crystal	theory	remark	substitution energy (Al taken from solid Al, Ir returned to solid Ir) [eV]	segregation energy (from the like site 4.6 Å deep, negative if this site is favored) [eV]
single Al impurity on a lattice site in the uppermost plane of the stepped (211) surface of Ir	rev-vdW-DF2	this method missed its lab check on pure metals	-2.27	-1.00